First-principles data

| Formula | System | Theory | Remark | Result |
|---|---|---|---|---|
| clean (0001) surface of ruthenium | C atom (in C12H10Mo; bonded to H, 2 C and Mo; one of 7 alike) of reacted Mo(C6H6)2 (split into C12H10Mo (on Ru) and 2 × H (on Ru)), adsorption density 0.99 nm⁻² | RPBE ΔSCF on r2SCAN+rVV10 geometries | its lab check passed, but had no case like this; other products may be lower | core-level C 1s binding energy (from the Fermi level, calibrated to one measured line) 284.68 eV |
| amorphous HfO<sub>2</sub> with 6.7 OH per 100 Å² of surface | reaction O-H* + HfCp2Me2 → O-Hf(C5H5)Me2* + CpH (HfCp2Me2 = bis(cyclopentadienyl)dimethylhafnium) at a full inhibitor layer of acetic acid (bound by AcOH + OH* → C2H3O2* + H2O; 6.7 per nm²), less one molecule per cell,, 1.19 nm² supercell, gas pressure 10 Pa | transition-state theory on HSE06-D3(BJ)//r2SCAN+rVV10 | not checked against measurements; a surface atom is drawn up, over an unknown barrier; from a constrained structure, not a true saddle; one patch of a glass that a learned potential made; with estimated vibrations | log10 of the rate constant of the reaction from the adsorbed state in s⁻¹ (250 °C) -15.0 |
| bare TiN(100) | reaction APTES → C9H22NO3Si* + H* (by N-H scission, with the H going to the surface's N; APTES = (3-aminopropyl)triethoxysilane), 1.16 nm² cell, gas at 10 Pa | transition-state theory on optB88-vdW//r2SCAN+rVV10 | r2SCAN+rVV10 missed its lab check on sticking probabilities; crowded by its periodic images; with estimated vibrations | log10 of the rate constant of the reaction from the adsorbed state in s⁻¹ (250 °C) 1.5 |
| theta-alumina | missing oxygen atom (v<sub>O</sub>), minimum-energy configuration at every charge state | r2SCAN meta-GGA | not checked against measurements | relaxation volume (charge +2, Fermi level at the valence band top) 1.9 Å³; relaxation volume (charge +2, Fermi level at the conduction band bottom) 16.3 Å³; slope of the formation energy with tensile biaxial strain in the (001) plane (charge +2, Fermi level at the valence band top) 67 meV/%; slope of the formation energy with tensile strain under uniaxial stress along [100] (charge +2, Fermi level at the valence band top) 46 meV/% |